Computed values

1. Ba-doped SrTiO3 perovskite (1 Ba replacing Sr per 4 f.u.), (001) film, -1% epitaxial strain, P4mm structure: DD-PBE0 on r2SCAN+rVV10 geometries (remark: not checked against measurements; for one orientation of the dopants) theoretical bandgap 3.4 eV
2. reaction Ru(CH2CHCHCH2)(PhEt)* + O* → Ru(CH2CHCHCH2)* + cyclo[C(CH2CH3)(O)CHCHCHCHCH]* on Ru(0001), PhEt: ethylbenzene: rev-vdW-DF2 (remark: this method puts whole depositions too far uphill) surface reaction energy ΔE, each adsorbate in its own cell 0.36 eV
3. single gas-phase pair of neutral Mn and Lu atoms, lowest electronic state found, unrestricted calculation: scalar-relativistic ωB97M-V (remark: unlike r2SCAN's) number of excess majority-spin electrons at a distance of 0.3 Å 0.00, number of excess majority-spin electrons at a distance of 0.35 Å 0.00, number of excess majority-spin electrons at a distance of 1.8 Å 4
4. the gas-phase reaction Pd(acac)2 + H2O → Pd(OH)(acac) + Hacac, acac: acetylacetonato: ωB97M-V//PBE0-D3(BJ) (remark: not checked against measurements) ΔrH(298 K) 172.6 kJ/mol, ΔG (298 K, 1 bar) 151 kJ/mol, ΔG (500 K, 1 bar) 134 kJ/mol, ΔG (700 K, 1 bar) 117 kJ/mol
5. Pca2_1 HfO2 (110) slab in vacuum (8 cation layers), polar along c, each face carrying 1 NH3 per 36 Å² surface cell: PBEsol on r2SCAN+rVV10 geometries (remark: not checked against measurements; sensitive to the arrangement of H) absolute value of the vacuum-level discontinuity across the film 0.01 eV
6. methyl-terminated amorphous SiO2 with residual OH (2.8 Si-CH3 and 1.4 OH per nm²), a model of SiOCH, reaction O-H* + SiH3(NSi2H6) → O-SiH3* + disilazane, 1.45 nm² supercell: r2SCAN+rVV10 (remark: one patch of a glass that a learned potential made; the slab may have a lower form) H–N separation at the saddle point for the bond that forms 1.14 Å, Si–O separation at the saddle point for the bond that forms 2.25 Å, d_TS(O–H) of the bond cleaved in the reaction 1.39 Å, d_TS(Si–N) of the bond cleaved in the reaction 1.86 Å, lower bound on the imaginary frequency of the transition state 433 cm^-1, zero-point energy correction to the transition-state energy relative to the separated reactants -0.01 eV
7. amorphous In-Ga oxide (In:Ga = 2:1), In atom (bonded to 6 O at 2.08 to 2.30 Å), defect-free, quenched sample 2: DFT-r2SCAN (remark: such values missed their lab check, which had only other elements; a learned potential made the glass; the sign means little, as η is near 1) ¹¹⁵In NQCC (C_Q) -157 MHz, quadrupolar asymmetry parameter η_Q 0.90
8. post-reaction complex of the ligand exchange WCl6 + AlI3 → WCl5I + AlClI2 in the gas phase, S = 0: ωB97X-D3(BJ) r(Al–Cl) for the bond made in the reaction 2.11 Å, MBO of the Al–Cl bond that forms in the reaction 1.12
9. 180° domain wall on (100) in ferroelectric orthorhombic Pca2_1 ZrO2 with Y substituted for Zr at the wall, tetragonal mode preserved across the wall, polar layers in registry, charge state -1, defect at (0, 0, 0) in the nonpolar parent cell, one defect per 51 Å² of wall: PBEsol on r2SCAN+rVV10 geometries (remark: not checked against measurements; the fixed cell favours places midway through a step; uncorrected for its images' field, which can attract the wall) defect–wall interaction energy, with attraction counted as positive 0.055 eV
10. O vacancy with added H near the interface of La-doped HfO2/SiO2 on Si(001), 0.2 Å into the amorphous HfO2 from interface 2, the first interface of SiO2 with HfO2: DFT-r2SCAN (remark: one site in one model; shallow levels aren't counted; the passivant doesn't stay bonded at the defect; includes a wider rearrangement of the stack; its depth differs with its charge) energetically favored charge state with E_F at the VBM of silicon 3 e, equilibrium defect charge for the Fermi level at E_C of Si 1 e
11. aqueous cleavage of the Si-O bond of Si(OH)3-OH by two HF, associative route in 1 M pre-associated etchant with 3 extra explicit solvent waters: ωB97M-V/SMD//B3LYP-D4 (remark: this method missed its lab check) relative electronic energy of the product complex (separated reactants set to zero) -65.8 kJ/mol
12. amorphous In-Ga-Zn oxide (In:Ga:Zn = 10:1:1), In atom (neighbours O at 2.06, 2.08, 2.11, 2.11 and 2.25 Å; nearest metal In at 3.20 Å; 5.09 Å from the defect) at an O vacancy (charge +1; the missing O was bonded to 3 In and 1 Ga; nearest metals Ga at 1.9 Å, In at 2.3 Å, In at 2.5 Å, In at 2.8 Å and In at 3.5 Å): HSE06 on r2SCAN geometries (remark: a learned potential made the glass; this form is never the stable one in HSE06) integrated s spin density within the atom's PAW sphere 0.004 electrons, α minus β p-electron population in the atom's PAW sphere 0.003 electrons, l = 2 spin population in the atom's PAW augmentation sphere 0.001 electrons
13. polar o-ZrO2 with 9.38% of the cations replaced by Zn and 4.69% of the O sites left vacant as compensation, fully relaxed, single Zr29Zn3O61 SQS: DFT-r2SCAN (remark: not checked against measurements) cell parameter a 5.259 Å, b-axis length 5.061 Å, unit-cell dimension along the c axis 5.122 Å
14. Pca2_1 ZrO2 (010) slab in vacuum (6 cation layers), c as the polar axis, lateral cell dimensions optimized, areas of the unrelaxed slab, no adsorbates: r2SCAN on r2SCAN+rVV10 geometries (remark: not checked against measurements) γ_surf (mean of both faces) 1.8 J m-2, excess energy over the monoclinic bulk crystal (space group P21/c) 563.3 meV per cation, bulk energy of the parent phase with respect to monoclinic P21/c bulk 50.0 meV per cation, absolute value of the vacuum-level discontinuity across the film 0.00 eV
15. SiMe3(NMe2) adsorbed on Ir(111), with a quarter layer of O in fcc hollows (2×2), coverage 0.98 per nm², intact: rev-vdW-DF2 (remark: not checked against measurements; at best metastable, as a reacted form is lower in r2SCAN+rVV10) adsorption energy E_ads (negative = exothermic) -1.17 eV
16. single N-for-O substitution in an amorphous InGaZnO4 model obtained by cooling at 3 K ps⁻¹, parent site O, CN = 3: Ga (1.84 Å), In (2.06 Å), In (2.12 Å): DFT-HSE06 (remark: a learned potential made the glass; not checked against measurements, and a related check on crystals missed; one site in one model) O-vacancy filling reaction energy vs. ½N2 (q_empty = 0, q_filled = -1, E_F at CBM, favorable below zero) 0.07 eV, O-vacancy filling reaction energy vs. ½N2 (q_empty = +2, q_filled = -1, E_F at CBM, favorable below zero) -0.06 eV
17. the aqueous cleavage of the In-N bond of In(OH)2(H2O)-NH2 (a cluster model of InN) by acid hydrolysis with H3O⁺, 3 further explicit waters, etchant at 1 mol/L, hydrolysis: LC-ωPBE-D3(BJ)/SMD//B3LYP-D4 (remark: this method missed its lab check; includes the metal's uptake of water; the metal may hold too few waters) ΔG of the reactant complex vs. separated reactants (25 °C) -35.5 kJ/mol, free energy change from the separate reactants to the In-N bond-breaking transition state at 25 °C 18.9 kJ/mol, relative Gibbs energy of the post-reaction complex (25 °C, separated reactants as zero) -19.0 kJ/mol
18. 5-layer stack of MoS2 in AbA CaC BcB CaC AcA stacking, bottom-up stacking notation, uppercase anions: DFT (LDA) (remark: not checked against measurements; the LDA lacks long-range dispersion) E_b per interface 12.66 meV Å⁻²
19. Sn3AuBa (I4mm, tetragonal), crystal structure from r2SCAN: r2SCAN + Boltzmann transport with a constant mean free path (remark: this method missed its lab check; so anisotropic that a polycrystal's value can lie far from the mean) apparent carrier concentration from the magnitude of the mean Hall coefficient at 295 K 0.538 ×10²² cm⁻³, μ_Hall/ℓ (T = 295 K, MFP ℓ in nm) 4.55 cm2/V·s
20. the gas-phase reaction [Hf(NMe2)4]2 → 2 Hf(NMe2)4: r2SCAN-D4//PBE0-D3(BJ) (remark: not checked against measurements) dissociation enthalpy (T = 298 K) 50.0 kJ/mol
21. clean TiN(100), reaction [C5H7O2]* + WF6 → F* + [C5H7O2]WF5* at a full inhibitor layer of acetylacetone (enol) (bound by Hacac → C5H7O2* + ½ H2; 3.4 per nm²), less one molecule per cell,, 1.78 nm² supercell: optB88-vdW//r2SCAN+rVV10 (remark: not checked against measurements; other bonds change too) ΔE_rxn (separated reactants → adsorbed products) -2.98 eV
22. GaEt3 adsorbed on Si(100)-(2×1), with one F on each dimer atom, coverage 0.85 per nm², intact: rev-vdW-DF2//r2SCAN+rVV10 (remark: not checked against measurements; at best metastable, as a reacted form is lower in r2SCAN+rVV10) adsorption energy E_ads (negative = exothermic) -0.49 eV
23. amorphous In-Ga-Zn oxide (In:Ga:Zn = 3:1:2), In atom (bonded to 5 O; 3.83 Å from the defect) at an O vacancy (charge 0; the missing O was bonded to 3 In and 1 Zn; nearest metals Zn at 1.5 Å, In at 2.0 Å, In at 2.4 Å, In at 2.7 Å and In at 3.4 Å): HSE06 on r2SCAN geometries (remark: such values missed their lab check, which had only other elements; a learned potential made the glass; includes a lasting rearrangement of the glass) ¹¹⁵In NQCC (C_Q) -185 MHz
24. the aqueous oxidation of the Si-Si bond of SiH2(SiH3)-SiH3 (a cluster model of silicon) by Br2, 3 further explicit waters, etchant at 1 mol/L, one-step oxidation: r2SCAN-D4/SMD//B3LYP-D4 (remark: this method missed its lab check; a lower path may exist) Gibbs free energy of activation ΔG‡ at 25 °C for the greatest climb from the reactants or any previously reached minimum 51.8 kJ/mol, log10 of the pseudo-first-order Eyring rate constant per bond in s⁻¹ at 25 °C and 1 mol/L etchant 3.7